Simulation summary

Task: estimate the PBEsol ΔSCF on r2SCAN geometries result for Se replacing As paired with N replacing As in zincblende GaAs in F-43m (charge +1, atom: Ga with 1 N at 2.03 Å, 2 As at 2.48 Å and 1 Se at 2.65 Å, 2.0 Å from the defect) (remark: such values missed their lab check, which had only other elements; one k-point can split like atoms by about 0.3 eV).
Answer: Ga 2p binding energy shift with respect to the pristine bulk 0.76 eV

Task: estimate the HSE06-D3(BJ)//r2SCAN+rVV10 result for the reaction OH* + tBuOH → OtBu* + H2O (surface group's replacement) on (101) face of α-cristobalite (SiO₂) bearing 4.9 single silanols (≡Si–OH) per square nanometre (periodic cell with a 1.63 nm² cross section) (remark: not checked against measurements).
Answer: activation energy from the adsorbed state 1.60 eV, energy of the transition state with respect to the infinitely separated reactants 0.66 eV and Ea,rev (from adsorbed products) 1.43 eV

Q: What does RPBE//rev-vdW-DF2 give for the splitting of surface-bound CH₃CH₂I into surface-bound CH₃CHI and one hydrogen adatom on rhodium (111) precovered with methylcyclopentadienyl at an areal density of 1.9 nm⁻² (simulation cell of 1.57 nm² in the surface plane) (remark: an adsorbed state may be short-lived; only an estimate, as no saddle converged; further bonds break past the saddle; the top lies below the separated reactants or products)?
A: The Ea of the reverse step, with the products adsorbed apart as the reference is -0.27 eV.

Q: What does r2SCAN ΔSCF on r2SCAN+rVV10 geometries give for a surface Ta atom (bonded to 10 Ta, and to Ti of the adsorbate; 0.3 Å below the adsorbate-free surface's top heavy atom) beside the adsorbed product of the step TiCl3* → TiCl2* + Cl* (earlier: TiCl4 dissociates at its bond to Cl) on bare Ta(110) (coverage 0.81 per nm²) (remark: its lab check passed, but had no case like this; may be in another magnetic state; the product may have lower forms)?
A: The Ta 4f7/2 core-level binding energy (CLBE, Fermi-level reference, aligned to one measured peak) is 21.33 eV, the ΔEB(Ta 4f7/2) relative to the substrate line is -0.24 eV, the Ta 4f7/2 BE shift from the substrate line (initial-state part only) is -0.25 eV and the Ta 4f7/2 final-state shift vs. the substrate line is 0.01 eV.

Q: What does r2SCAN give for an H atom (neighbours Zn at 1.62 Å (which has 2 O), Zn at 1.69 Å (3 O); nearest O at 2.67 and 2.75 Å) at an O vacancy holding one H (charge 0; as H on metal; the missing O was bonded to 1 Ga and 2 Zn; nearest metals Zn at 1.2 Å, Ga at 1.7 Å, Zn at 2.5 Å, Zn at 3.3 Å and Ga at 3.4 Å) in amorphous Ga-Zn oxide (Ga:Zn = 1:2) (remark: a learned potential made the glass; it may ionize in a larger cell; this form is never the stable one in HSE06)?
A: The atomic s spin population ρs in the PAW sphere is 0.054 electrons.

Q: What does HSE06 ΔSCF on r2SCAN+rVV10 geometries give for a C atom (in C2H5S; bonded to 2 H, C and S) of reacted EtSH (split into C2H5S (on Si) and H (on C)) on bare 4H-SiC(11-20) (surface concentration Γ = 0.93 nm⁻²) (remark: its lab check passed, but had no case like this; other products may be lower)?
A: The C 1s binding energy (referenced to the vacuum level of the adsorbate-free surface, calibrated to one measured line) is 290.14 eV and the ΔEB(C 1s) relative to the substrate line is 2.25 eV.

Task: estimate the r2SCAN with half a core hole result for an O atom (neighbours In at 2.08 Å (which has 5 O), In at 2.09 Å (5 O), In at 2.15 Å (5 O)) in indium gallium oxide (amorphous, 1 In per 2 Ga) (melt-quench model no. 3, without defects, 1 eV smearing, energy calibration from the experimental ZnO peak position) (remark: such values missed their lab check; a learned potential made the glass).
Answer: oxygen K-edge absorption peak energy (5th of 5 peaks) 543.8 eV

Task: estimate the optB88-vdW//rev-vdW-DF2 result for the CH₃CH(CH₃)OH* → CH₃CH(CH₂)OH* + H* step on ruthenium(0001) carrying 1.9 preadsorbed 1,3-cyclohexadiene (chd) molecules per nm² (1.59 nm² cell, chd: 1,3-cyclohexadiene) (remark: the same calculation in rev-vdW-DF2 missed its lab check on clean surfaces' barriers; the clean surface's cell may differ in width).
Answer: change in apparent activation energy relative to the clean surface, both measured from the gas phase 0.21 eV